{"compound": "α-cristobalite SiO2(101) with 4.9 single silanols per nm²", "system": "band of the antisymmetric Mo-Cl stretch of Cl bonded to Mo (one mode per cell) at the reacting site after the step O-MoCl4* + H2S → O-MoCl3(SH)* + HCl (earlier: MoCl5 binds at O-H and loses Cl as HCl), 1.6 nm² cell", "method": "r2SCAN+rVV10", "remark": "the product may have lower forms", "average bond length for the stretching mode [angstrom]": 2.295, "Cartesian harmonic force constant k coupling the two atoms along their bond [eV/Å²]": 10.6}